DFT results

formula  symmetry  system  functional  remark  result
3C-SiC  F-43m  Ru atom occupying a C lattice site (RuC), uncharged  PBEsol (partly with r²SCAN force constants) + T-matrix  not checked against measurements; from a small supercell, whose images affect the defect strongly  lowest frequency of resonant phonon scattering, identified from phase shifts, sharp or broad 3.0 THz
polar orthorhombic (Pca21) ZrO2 with Y on 6.25% of the cation sites and V on 6.25% of the cation sites  -  stress-free, one quasi-random Zr28Y2V2O64 cell, single domain, axis 1 the long one and 3 along the polarization as counted from fluorite  r²SCAN+rVV10  not checked against measurements  piezoelectric coefficient e31 -2.49 C/m²; piezoelectric coefficient e32 -4.36 C/m²; piezoelectric coefficient e15 -0.60 C/m²; piezoelectric coefficient e24 1.12 C/m²
tetragonal (P42/nmc) Hf0.75Zr0.25O2 with Mg on 3.12% of the cation sites and compensating vacancies on 1.56% of the O sites  -  stress-free, one quasi-random Hf23Zr8MgO63 cell  HSE06 hybrid DFT  not checked against measurements  calculated band-gap energy (counting any defect levels) 5.9 eV
alpha-Al2O3  -  interstitial W atom (W_i), spin state with total moment 1 μB for defect charge +1 and 0 μB for defect charge 0  HISS  such barriers missed their lab check, and real ones can be far lower  classical barrier to electron trapping by the defect in charge state +1, from configuration-coordinate curves 0.36 eV; electron capture barrier from Marcus theory (initial charge state +1) 0.34 eV
hydroxyl-covered monoclinic HfO2(001) with a bridging OH density of 7.6 × 10¹⁴ cm⁻²  -  F atom (bonded to C; F-C 1.34 Å; one of 3 alike) of intact adsorbed hexafluoroacetylacetone (enol), adsorbate coverage of 0.95 per nm²  r²SCAN+rVV10  at best metastable, as a reacted form is lower  z − z(top heavy atom of the adsorbate-free surface) 3.8 angstrom
gas-phase ligand exchange CoCl2 + (CH3)2NNH2 → Co(CH3N(CH3)NH)Cl + HCl  -  -  collision-limit rate theory on ωB97M-V//ωB97X-D3(BJ)  this method missed its lab check on rates; no saddle was found, and the real rate may be far lower; the pair may be trapped as a complex  log10 of an upper bound on the fraction of collisions that lead to reaction at 100 °C in the high-pressure limit -8.7; log10 of an upper bound on the fraction of collisions that lead to reaction at 200 °C in the high-pressure limit -6.9; log10 of an upper bound on the fraction of collisions that lead to reaction at 300 °C in the high-pressure limit -5.6; log10 of an upper bound on the fraction of collisions that lead to reaction at 400 °C in the high-pressure limit -4.8
hydrogen-terminated silicon (110) with one hydrogen atom on each outermost silicon atom  -  C atom (in C5H3F6O2; bonded to H and 2 C) of reacted hexafluoroacetylacetone (enol) (turned into C5H3F6O2 (with H from the slab, on Si)), adsorbate coverage of 0.80 per nm²  HSE06 ΔSCF on r²SCAN+rVV10 geometries  its lab check passed, but had no case like this; other products may be lower  C 1s core-level binding energy (CLBE, from the surface's pre-adsorption vacuum level, aligned to one measured peak) 289.68 eV
the gas-phase protolysis Rh(CH2CHCH2)(CO)2 + CH3C(O)OH → Rh(CH3C(O)O)(CO)2 + CH3CHCH2  -  -  ωB97X-D3(BJ)  -  first reactant's reacting Rh–C bond length 2.17 angstrom; MBO of the reacting Rh–C bond in reactant 1 1.51; q_Hirshfeld(Rh) in the first reactant 0.16 e; bond distance d(H–O) (reactant 2, reacting bond) 0.97 angstrom; Mayer bond order (MBO) of the reactive H–O bond in the second reactant 0.95
cubic RuSi  Pm-3m  Au diffusion via vacancies, substitutional on the Si site, paired with V_Si  r2SCAN meta-GGA  this method missed its lab check; may not be converged with the cell's size  Q at fixed vacancy concentration 2.38 eV
reaction RhO(EtCp)* → RhO* + (EtCp)* on Rh(100)  -  -  rev-vdW-DF2  this method missed its lab check; a bond is so stretched that an adsorbate may be little more than its pieces; further bonds break past the saddle  forward activation barrier from the adsorbed reactant 0.57 eV
a free-standing (101) film of 6 cation layers cut from tetragonal (P42/nmc) Hf0.5Zr0.5O2  -  indexed on a 3.6 × 3.6 × 5.2 Å cell, Hf and Zr in alternate planes, 1×2 cell, bare, doped with 1 Si for Hf per 90 Å² cell, dopants in the middle layers  r²SCAN+rVV10  not checked against measurements  Si solution energy E_sol (α-cristobalite as source, monoclinic HfO2 as by-product) 0.680 eV per Si
V_Si near the Al2O3/Si(001) interface  -  8.6 Å into the Si from interface 2, the lower (001) face of Si against Al2O3, at a site bonded to 4 Si  HISS  one site in one model; a broken-symmetry spin state; the same calculation in HSE06 missed its lab check  U_eff (q = 0) 0.75 eV
V on Ta's site in amorphous Ir45Ta55  -  mean over sites  RPBE on r²SCAN geometries  the same calculation in r2SCAN missed its lab check; a learned potential made the glass; only 2 sites gave a value; sites were chosen for an easy hop of the host's atom  activation energy offset from tantalum self-diffusion by vacancy hopping (migration energy difference minus vacancy binding energy) 0.75 eV
wet-etch step in which HF in water breaks the In-Sb bond of the InSb cluster model InCl2(H2O)-SbH2  -  with 3 more explicit water molecules and 1 mol dm⁻³ etchant, entering group attaches to the metal first, not the most favourable route found  LC-ωPBE-D3(BJ)/SMD//B3LYP-D4  this method missed its lab check; the vibrations don't confirm a saddle; the metal has fewer neighbors than in many solids, so may react far more easily than its film; the metal may hold too few waters; ωB97M-V's barriers on metals are below measured ones  Δ‡G at 25 °C (greatest increase from the reactants or any preceding local minimum) 96.5 kJ/mol
Ti(OiPr)4 adsorbed on bare Al(111)  -  coverage 0.69 per nm², intact  r²SCAN+rVV10  some Bader basins are ill defined  net Bader charge of the adsorbate -0.80 e
one Ne atom on free-standing monolayer 1H-WS2 with a vacancy of one W and three of its S neighbours (cut from the upper face)  -  at the maximum of the minimum-energy path through the sheet  r²SCAN+rVV10  the defect has reconstructed, with an atom moved to another site  height h relative to the sheet's mid-plane (positive above) -0.41 angstrom; lateral distance from the defect center 0.40 angstrom; Bader charge on Ne -0.09 e; smallest separation between the guest neon and any tungsten atom of the host sheet 2.98 angstrom; smallest separation between the guest neon and any sulfur atom of the host sheet 2.58 angstrom; mean in-plane outward displacement of the nearest W atoms from the guest (pore widening) 0.09 angstrom
Cu  Fm-3m  ordered alloy formed by replacing 1 out of every 16 Cu atoms with Ru, Cu15Ru, no net charge, symmetry Im-3m, stretched along [110], other stresses zero  r2SCAN meta-GGA  run without spin, though a magnetic state lies lower at the highest stress  stored elastic energy at 10% elongation 27.0 meV per atom
gas-phase dissociation InCl2(hfac)⁺ → InCl2 + hfac⁺ (rearranged)  -  hfac: hexafluoroacetylacetonato  ωB97M-V//ωB97X-D3(BJ)  not checked against measurements  energy of dissociation at 0 K 3.96 eV
α-cristobalite SiO2(101) with 4.9 single silanols per nm²  -  band of the symmetric C-H stretch of CH3 bonded to C (2 modes per cell) at the reacting site after the step O-HfCl3* + iPrOH → O-HfCl2(OiPr)* + HCl (earlier: HfCl4 binds at O-H and loses Cl as HCl), 1.6 nm² cell  rev-vdW-DF2  such values missed their lab check in r2SCAN+rVV10; the product may have lower forms  intensity-weighted mean harmonic frequency 2942 1/cm
Si-rich a-SiN:H with 13 at.% H (Si52N56H16 model)  -  reaction Si-N + HCl → Si-Cl + H-N of one molecule with one Si-N bond, attack on Si with 3 N and 1 Si neighbours at one 1.78 Å bond chosen for a low-lying transition state, the departing N joined to 3 Si at 103° and 113° to the bond  r²SCAN+rVV10  barely checked against measurements; the glass is a bond-switching model; probably about 0.2 eV too low, to judge by coupled cluster on molecules; the attacked bond doesn't fully break  TS energy (relative to the isolated molecule and bare glass) -0.28 eV; E_TS − E(lowest state of the molecule beside the bond) 0.15 eV
Sn on In's site with added F near the interface of amorphous HfO2 on amorphous In2O3  -  6.6 Å into the amorphous In2O3 from interface 1  HSE06 hybrid DFT  one site in one model; one charge is only metastable; the glass itself may hold the carrier; the passivant doesn't stay bonded at the defect; includes a wider rearrangement of the stack; involves a charge at which the stack's own anions bond to each other; this method missed its lab check  +2/+1 trap level above the valence band edge of amorphous In2O3 2.18 eV
reaction Ir(MeCp)(cod)* → Ir(cyclo[CCH2CH2CHCHCH2CH2CH])(MeCp)* + H* on Ir(211) precovered with 7.7 O per nm²  -  1.82 nm² cell, cod: 1,5-cyclooctadiene  r²SCAN+rVV10//rev-vdW-DF2  the same calculation in rev-vdW-DF2 missed its lab check on clean surfaces' barriers; an adsorbed state may be short-lived  forward activation barrier from the adsorbed reactant 1.37 eV
amorphous In-Zn oxide (In:Zn = 2:1)  -  O atom (of a hydroxyl; neighbours Zn at 1.96 Å (which has 4 O), In at 2.18 Å (6 O); H at 0.979 Å; 0.98 Å from the defect) at interstitial H (charge +1; as a hydroxyl; nearest metals Zn at 2.4 Å, Zn at 2.5 Å, In at 2.6 Å, Zn at 2.6 Å and Zn at 3.0 Å)  LAK with a full core hole on r²SCAN geometries  such values missed their lab check; a learned potential made the glass  O K-edge XANES onset shift (same atom, with defect minus without) 1.81 eV; centre-of-gravity shift of the O K-edge absorption spectrum with respect to the same atom in the defect-free cell 1.33 eV
near-interface N vacancy complexed with 2 H atoms for SiO2 on the polar faces of GaN  -  1.3 Å inside GaN from interface 1, SiO2/GaN on the (0001) Ga face  HSE06 hybrid DFT  one site in one model; the passivant doesn't stay bonded at the defect; the defect moves or rebonds away from this site; its depth differs with its charge  net spin moment, q = +4 1 μ_B; largest Hirshfeld-projected spin on any one atom, an Ga atom, charge state +4 0.52 μ_B